Calculated properties

Au grain-boundary self-diffusion along the Σ9(114)[1-10] symmetric tilt boundary of fcc Au by RPBE (remark: the same calculation in r2SCAN missed its lab check; may depend on the cell's width) → E_m(Au_i) along [22-1], self-interstitial 0.32 eV